{"formula": "AlN(0001) with 0.75 F per top-layer Al atom", "case": "surface Al atom (bonded to 3 N; 1.9 Å below the adsorbate-free surface's top heavy atom) beside intact adsorbed InMe3, coverage 1.00 per nm²", "xc": "HSE06 ΔSCF on r2SCAN+rVV10 geometries", "remark": "its lab check passed, but had no case like this; the slab has an unscreened polarization field; partly dissociated, with a bond stretched by over 18%; the slab's own field lowers the top's lines by roughly 0.55 eV against the substrate's; at best metastable, as a reacted form is lower; a bond of the surface opens", "core-level Al 2p3/2 binding-energy shift (relative to the substrate's own line) [eV]": 0.63}
{"formula": "hydroxylated alpha-phase Al₂O₃ (0001) with 15.3 × 10¹⁴ bridging OH groups per cm²", "case": "Al atom (in AlBr; bonded to Br, and to 3 O of the surface) of the adsorbed product of the step O-H* + O-AlBr2* → (O)2AlBr* + HBr (earlier: AlBr3 monomer binds at O-H and loses Br as HBr), coverage 0.73 per nm²", "xc": "PBEsol ΔSCF on r2SCAN+rVV10 geometries", "remark": "its lab check passed, but had no case like this; the product may have lower forms", "core-level Al 2p3/2 binding-energy shift (relative to the substrate's own line) [eV]": 0.43}